According to DFT-LDA, the (110) surface of ordered Mg0.5Cd0.5Ag (Fm-3m) (9.3 Å slab) (remark: doubtful) has a N(E) within ~0.2 eV of EF of 0.340 states/eV per atom.